Simulation summary

According to PBEsol ΔSCF on r²SCAN+rVV10 geometries, a W atom (in Cl4W; bonded to 4 Cl, and to O of the surface) of the adsorbed product of the step O-H* + WCl5 → O-WCl4* + HCl on hydroxyl-covered (0001) face of alpha-Al2O3 bearing 15.3 bridged OH groups per square nanometre (adsorbate coverage of 0.73 per nm²) (remark: not checked against measurements; the product may have lower forms; less sure, as electrons probably drifted into a level that the hole pulls down; about the mean of a spin-split line; less sure for a transition metal in a compound) has a ΔEB(W 4f7/2) relative to W bound to 6 F in WF6(g) of -6.41 eV.